formula; space group; theory; V/N [Å³ per atom]
AlPtZn2; P4/mmm, no. 123; MACE-MPA-0 (machine-learned potential); 14